Computed values

Formula  Symmetry  Case  Theory  Result
LaMnZn2  No. 123  uniaxial strain ∥ [100]: -3%  CHGNet 0.3.0 (machine-learned potential)  energy relative to the unstrained structure 1.602 meV per atom; axial stress under uniaxial loading (tensile positive) -0.838 GPa
Li2NbBiO6  R-3  +2.25% biaxial strain in the (0001) plane  DFT-PBE  energy relative to the unstrained structure 6.413 meV per atom; ⟨σ_∥⟩ (tension positive) 4.075 GPa